missing O atom near the interface of amorphous SiO2 with amorphous InGaZnO4, atomistic model 2, at a depth of 3.2 Å in amorphous InGaZnO4 from interface 1 by TASK (remark: one site in one model; one charge is only metastable; the defect moves or rebonds away from this site; an unsure charge correction; a lower structure may be missing; the same calculation in HSE06 missed its lab check) → (+2/+1) charge transition level above the VBM of amorphous InGaZnO4 3.73 eV
amorphous indium gallium zinc oxide with an atomic ratio of In:Ga:Zn = 2:1:3, O atom (bonded to 1 In, 1 Ga and 2 Zn at 1.94 to 2.17 Å), defect-free, melt-quenched sample 4 by LAK on r²SCAN geometries (remark: such values missed their lab check; a learned potential made the glass; the sign means little, as η is near 1) → C_Q(¹⁷O) -1.18 MHz
wurtzite AlN (space group P63mc), Ge on Al's site next to Zr on Al's site, charge +1, spin 1/2, about Cs symmetry, nucleus: N with 1 Ge at 1.85 Å, 2 Al at 1.91 Å and 1 Zr at 2.24 Å, 2.24 Å from the atom with the most spin by DD-PBE0 on HSE06 geometries (remark: this charge is never the stable one; rough, as it's sensitive to the k-mesh) → isotropic hyperfine parameter A_iso of ¹⁴N 0.38 MHz, nitrogen-14 anisotropic hyperfine parameter (A∥ − a)/2 0.70 MHz
amorphous SiO2 with a surface OH density of 4.1 nm⁻², etch step (*O)3SiF + SF4(g) → (*O)2SiF2 + *OSF3 (SF4 breaking the Si-O back bond), fourfold-coordinated Si, initially 1.58 Å from F and 1.60/1.61/1.63 Å from its O neighbors, 1.60 Å bond dissociates, 1.45 nm² simulation cell by rev-vdW-DF2//r²SCAN+rVV10 (remark: not checked against measurements; one patch of a glass that a learned potential made; one site of one small amorphous model; the reference surface relaxed to a lower form; the surface is metastable, as it has a lower form) → relative energy of the product at the best site found (separated reactants as zero) -1.59 eV
OH⁻/N(CH3)4⁺ etching of the Ge-H bond of the GeH2(GeH3)-H cluster (model for Ge) in water, direct mechanism with no adduct intermediate, 3 additional explicit waters, preformed etchant complex at 1 mol/L by PBE0-D3(BJ)/SMD//B3LYP-D4 (remark: this method missed its lab check; no saddle was found, so a constrained structure stands in for it) → G_rel of the first TS (Ge-O forming, Ge-H breaking) at 25 °C, referenced to the free reactants 113.5 kJ mol⁻¹
In2O3 in the amorphous phase, O atom (bonded to 3 In at 2.03 to 2.15 Å) (the lower in coupling of 2 such), defect-free, melt-quenched sample 7 by LAK on r²SCAN geometries (remark: such values missed their lab check; a learned potential made the glass) → C_Q(¹⁷O) 3.04 MHz
wurtzite Zn0.67Mg0.33O with Se on 2.08% of the anion sites, stress-free, one quasi-random Zn32Mg16O47Se cell, uniform polarization reversal through the layered hexagonal structure by r²SCAN+rVV10 → mean anion displacement between the two polarization states, relative to the cations 1.197 angstrom, average effective charge carried by an anion during switching -1.99 e
reaction Ni(tmeda)Cl2* → Ni(CH3N(CH2)CH2CH2N(CH3)CH3)Cl2* + H* on Ni/Si-terminated NiSi(111) precovered with 2.6 H per nm², 1.54 nm² cell, tmeda: tetramethylethylenediamine by RPBE//rev-vdW-DF2 (remark: only an estimate, as no saddle converged; may be bound too weakly, as this method favours another spin) → transition-state energy relative to the gas-phase reactant 2.38 eV